Calculations on a vacancy of Si in alpha-quartz SiO2 in P3221 (net spin 0 μB at charge 0 and 1 μB at charge -1, in a metastable form at charge -1) with DD-r²SCAN (remark: a lower electronic state was found; one charge is never the lowest (negative U); one vibration describes it poorly; from an extrapolated curve; such values missed their lab check) yield a Huang–Rhys S of the final charge state -1 after a vertical transition at the geometry of charge state 0 of 240.
With DD-r²SCAN, we obtain for Cd on Hf's site in monoclinic HfO2 in P21/c (net spin 0 μB at charge 0 and 1 μB at charge -1) (remark: a lower electronic state was found; one charge is never the lowest (negative U); one vibration describes it poorly; such values missed their lab check) a Huang–Rhys S of the final charge state 0 after a vertical transition at the geometry of charge state -1 of 31, an effective vibrational energy ħΩ of the charge 0 state along the 0/-1 configuration coordinate of 77 meV and an effective vibrational energy ħΩ of the charge -1 state along the 0/-1 configuration coordinate of 28 meV.